Computed values

MgCd2Se3 (space group Imm2) by GW (G0W0 from r2SCAN) -> calculated min. direct gap 2.59 eV, renormalisation factor Z at the valence-band maximum 0.77, QP weight at the CBM 0.81, calculated Eg (with SOC) 2.49 eV, calculated smallest same-k valence-to-conduction gap with SOC 2.49 eV
Hf4Ru5In (space group P4/mmm) by DFT (r2SCAN) -> calculated Eg (with SOC) 0.00 eV
monoclinic C6ON4 (space group P2_1/c) by r2SCAN+rVV10 -> minimum carbon–nitrogen bond distance d_min 1.15 Å, minimum carbon–oxygen bond distance d_min 1.42 Å
monoclinic Mg4Zn3Ga4 (space group P2/m) by DFT (r2SCAN) (remark: metallic, and in good metals electrons carry most of the heat) -> K/G 3.13, longitudinal acoustic velocity 4.10 km s⁻¹, shear-wave speed cs 1.94 km s⁻¹, average sound speed v_avg 2.19 km s⁻¹, Debye temperature (ΘD) 249 K, minimum lattice thermal conductivity 0.65 W/(m K)
rhombohedral Rb3Cu3As2 (space group R-3m) by r2SCAN+rVV10 -> mh* (ab plane) 1.8 m_e, hole effective mass along c 0.81 m_e
Ba3Zn2Ga9 (space group Immm) by DFT (r2SCAN) -> absorption cross section per unit volume of a small sphere in water from 400 to 700 nm 13 μm²/μm³, absorption cross section per unit volume of a small sphere in water from 700 to 1350 nm 4.3 μm²/μm³
hexagonal SrNi2Pt3 (space group P6/mmm) by DFT (r2SCAN) -> magnitude of e²qQ/h at the Ni site 11.9 MHz, highest zero-field quadrupole resonance frequency of the Ni nuclei 5.95 MHz
tetragonal Hf5AlSn2 (space group I4/mcm) by DFT (r2SCAN) -> average Bader charge of Hf 0.91 e, average Bader charge of Al -1.27 e, average Bader charge of Sn -1.65 e
monoclinic La12Ni2Ir5 (space group C2/m) by DFT (r2SCAN) -> average Bader charge of La 1.16 e, average Bader charge of Ni -1.38 e, average Bader charge of Ir -2.24 e
triclinic C14H18CuN4O14 (space group P-1) by r2SCAN+rVV10 -> minimum nitrogen–copper bond distance d_min 1.98 Å
monoclinic CdMnV2O7 (space group C2) by r2SCAN+U -> energy separation to the next valence band of the same spin 0.00 eV
rhombohedral Y8SiSe4S3 (space group R-3m) by DFT (r2SCAN) -> E_f -2.02 eV/atom
hexagonal Nb3Rh2In3 (space group P-62m) by DFT (r2SCAN) -> indium 5p occupation number per atom 2.2, barycentre of the filled part of the In 5p band referenced to the Fermi energy -3.43 eV
monoclinic AuSnP2 (space group C2/m) by DFT (r2SCAN) -> (ρλ)_max (worst transport axis) 26.2 ×10⁻¹⁶ Ω m²
monoclinic Sr3Pd2Ag4 (space group C2/m) by DFT (r2SCAN) -> mean Bader basin volume V_Bader of Sr 19.8 Å3, mean Bader basin volume V_Bader of Pd 29.1 Å3, mean Bader basin volume V_Bader of Ag 27.5 Å3
monoclinic K3Ho2YO6 (space group C2/m) by DFT (r2SCAN) -> E_f -3.04 eV/atom
orthorhombic C2H6O6Sr (space group P2_12_12_1) by r2SCAN+rVV10 -> electron density-of-states effective mass 7.4 m_e, effective density of states at the conduction band edge at 300 K 5e+20 cm^-3, energy of the next conduction band above the lowest one 0.00 eV, mh* 22 m_e, DOS effective mass m*_DOS (holes) 16 m_e, hole effective density of states (Nv) at 300 K 1.5e+21 cm^-3
Li2FeW2O8 (space group P-1) by hybrid DFT (HSE06) -> maximum absolute site-projected moment within Fe spheres 3.43 μ_B
ZnNi4O8 (space group R-3m) by r2SCAN+U shifted to the HSE06 gap -> long-wavelength refractive index 2.60, optical dielectric constant 6.77, refractive index at 589 nm 2.92, optical birefringence (λ → ∞) 0.400, birefringence value (Δn) at λ = 589 nm 0.507, optical absorption edge at 1 μm⁻¹ (direct transitions only) 2.17 eV
tetragonal TiNi6Cu (space group P4/mmm) by DFT (r2SCAN) -> unscreened Drude plasma frequency ħω_p 3.99 eV, smallest principal value of unscreened ħω_p 3.87 eV, lowest bulk plasmon energy 11.47 eV, −Re(ε)/Im(ε) at a wavelength of 633 nm 0.27, solar absorptivity of the opaque material 34 %, daylight transmission at 10 nm thickness 13 %
trigonal Mg2Al7 (space group P-31m) by DFT (r2SCAN) -> plasma frequency 9.61 eV, RMS Fermi velocity 12.6 ×10⁵ m/s, figure of merit ρ0λ 7.02 ×10⁻¹⁶ Ω m², ħω_p,min 9.55 eV, maximum plasma energy ħω_p 9.64 eV, ρλ along the most favorable axis 6.88 ×10⁻¹⁶ Ω m²
tetragonal Mg2Au3Sn (space group P4/mmm) by DFT (r2SCAN) -> absorption cross section per unit volume of a small sphere in water from 400 to 700 nm 9.8 μm²/μm³, absorption cross section per unit volume of a small sphere in water from 700 to 1350 nm 2.1 μm²/μm³
orthorhombic Ti4NiN2 (space group Cmcm) by DFT (r2SCAN) -> minimum titanium–nitrogen bond distance d_min 2.08 Å, minimum titanium–nickel bond distance d_min 2.41 Å
trigonal Sr3Mn2Cu2As4 (space group P-3m1) by DFT (r2SCAN) -> average electron effective mass 1.10 m_e
rhombohedral Ti2CSe (space group R3m) by DFT (r2SCAN) -> L* 70, CIELAB a* 5, b* (CIELAB color) -1, chroma (C*ab) 5
tetragonal ScRhInAl4 (space group P4/mmm) by DFT (r2SCAN) -> plasma frequency 4.68 eV, RMS Fermi velocity 7.21 ×10⁵ m/s, figure of merit ρ0λ 16.7 ×10⁻¹⁶ Ω m², ħω_p,min 3.66 eV, maximum plasma energy ħω_p 5.11 eV, ρλ along the most favorable axis 14.2 ×10⁻¹⁶ Ω m²
rhombohedral RbH3 (space group R3m) by DFT (r2SCAN) -> volume per atom 18.6 Å3/atom
triclinic C15H17NO2 (space group P-1) by r2SCAN+rVV10 -> carbon 2p occupation number per atom 2.8, band center ε_2p − E_VBM of occupied C states -5.25 eV, hydrogen 1s occupation number per atom 0.7, band center ε_1s − E_VBM of occupied H states -5.79 eV, oxygen 2p occupation number per atom 4.7, band center ε_2p − E_VBM of occupied O states -3.99 eV
triclinic CdFeCl14 (space group P1) by r2SCAN+rVV10 -> volume per atom 28.3 Å3/atom
monoclinic CuTeSe4 (space group P2/c) by r2SCAN+rVV10 -> E_f 0.04 eV/atom
hexagonal cesium copper trichloride (CsCuCl3) (space group P6_122) by r2SCAN+U+rVV10 -> max. atomic-sphere spin moment ms 0.59 μ_B, energy change from the most favourable altermagnetic order to the most favourable competing order -6.5 meV per magnetic atom [experiment: ordered moment = 0.58 μB (hexagonal, for Cu, 4.2 K)]
CaLaGa2 (space group Fm-3m) by DFT (r2SCAN) -> lanthanum 5d occupation number per atom 2.4, barycentre of the filled part of the La 5d band referenced to the Fermi energy -2.29 eV, lanthanum 4f occupation number per atom 0.2, barycentre of the filled part of the La 4f band referenced to the Fermi energy -0.87 eV, gallium 4s occupation number per atom 1.4, barycentre of the filled part of the Ga 4s band referenced to the Fermi energy -5.95 eV